Computed values

With r2SCAN+rVV10, we obtain for Ga-site Si in InMn2GaO6 [R3, rhombohedral] (1 in 4) a net spin magnetization integrated over the cell of 33 Bohr magnetons and a highest spin magnetic moment among all atomic sites of 4.210 Bohr magnetons. Calculations on Se-site Sb (next to 1 Cu and 1 Nb) in KCu2NbSe4 [Pm, monoclinic] (1 in 16) with vdW-DF-cx yield a net spin magnetization integrated over the cell of 1 Bohr magnetons and a highest spin magnetic moment among all atomic sites of 0.553 Bohr magnetons. With r2SCAN, we obtain for V substituting for Fe in Fe [Fm-3m] (1 in 27) (remark: doubtful: the cells may be in different spin or electronic states, so their differences needn't come from the stated change) a net spin magnetization integrated over the cell of 66.49 Bohr magnetons. With HSE06, we obtain for the neutral Sb vacancy in ordered InP0.75Sb0.25 [R3m, rhombohedral] (32-atom cell) (remark: doubtful) a net spin magnetization integrated over the cell of 0.500 Bohr magnetons and a highest spin magnetic moment among all atomic sites of 0.048 Bohr magnetons. With WC, we obtain for a neutral Lu vacancy in LuScZrO5 [Cmc21] (32-atom cell) a net spin magnetization integrated over the cell of 3 Bohr magnetons and a highest spin magnetic moment among all atomic sites of 0.708 Bohr magnetons. Calculations on Zr substituting for Bi in Ca2BiTaO6 [R-3] (1 in 4) with r2SCAN+rVV10 (remark: doubtful) yield a net spin magnetization integrated over the cell of 0.481 Bohr magnetons and a highest spin magnetic moment among all atomic sites of 0.021 Bohr magnetons. With PBEsol, we obtain for Sb-site Si in Ca3NSb [P63/mmc, hexagonal] (1 in 6) (remark: doubtful) a net spin magnetization integrated over the cell of 0.099 Bohr magnetons and a highest spin magnetic moment among all atomic sites of 0.011 Bohr magnetons. Calculations on the neutral Br vacancy in Rb2PdI2Br4 [I4/mmm, tetragonal] (36-atom cell) with r2SCAN yield a net spin magnetization integrated over the cell of 1 Bohr magnetons and a highest spin magnetic moment among all atomic sites of 0.463 Bohr magnetons. With r2SCAN, we obtain for the neutral Sc vacancy (site 2 of 4) in YSc4AlN6 [Pm, monoclinic] (24-atom cell) (remark: doubtful: the moment doesn't fit the electron count, so bands are partly filled on this k-mesh) a net spin magnetization integrated over the cell of 1.758 Bohr magnetons and a highest spin magnetic moment among all atomic sites of 0.337 Bohr magnetons. Calculations on Gd-site Ca in GdVO4 [I41/amd, tetragonal] (1 in 6) with PBEsol yield a net spin magnetization integrated over the cell of 34 Bohr magnetons and a highest spin magnetic moment among all atomic sites of 6.868 Bohr magnetons. Calculations on Ga-site Cd (site 2 of 2) in Ga3BP4 [P-4m2, tetragonal] (1 in 12) with HSE06 (remark: doubtful) yield a net spin magnetization integrated over the cell of 1 Bohr magnetons. With optPBE-vdW, we obtain for Sn-site Bi in Cd2HfSnO6 [R3, rhombohedral] (1 in 4) (remark: doubtful) a net spin magnetization integrated over the cell of 0.408 Bohr magnetons and a highest spin magnetic moment among all atomic sites of 0.078 Bohr magnetons.